DFT results

fluorinated monoclinic HfO2(-111) surface (18.3 F/nm²), surface Hf atom (bonded to 3 O and 4 F, and to S of the adsorbate; 2.1 Å below the adsorbate-free surface's top heavy atom) beside intact adsorbed MeSH, surface coverage 0.76 nm⁻²; r2SCAN on r2SCAN+rVV10 geometries (remark: the surface is metastable, as it has a lower form; a bond of the surface opens); Q_Bader of Hf (ground state): 2.68 e; q_Bader(Hf) with the core hole (hole charge included): 2.79 e